Within DFT (r2SCAN), a pair made of a Mg atom occupying a Si lattice site and an O atom occupying a C lattice site in 4H-SiC (polytype 4H, defect charge 0, positions: Si (4-fold C coordination, 1.88-1.89 Å) and C (4-fold Si coordination, 1.88-1.90 Å)) is found to have an average partial charge from Bader analysis of 3 silicon atoms 2.4 Å away from the defect center of 2.77 e, an average partial charge from Bader analysis of 3 carbon atoms 2.6 Å away from the defect center of -2.76 e, an average partial charge from Bader analysis of 4 carbon atoms 3.2 Å away from the defect center of -2.73 e, an average partial charge from Bader analysis of 2 carbon atoms 3.6 Å away from the defect center of -2.74 e, an average partial charge from Bader analysis of 2 carbon atoms 3.8 Å away from the defect center of -2.74 e and a Si Bader charge (one atom, 4.0 Å from the defect center) of 2.75 e.